Calculated properties

1. O11Sb8 (space group Cm): r2SCAN+rVV10 V/N 18.0 Å³/atom
2. Cu2KSbSe4 (space group I-42m): r2SCAN+rVV10 V/N 25.7 Å³/atom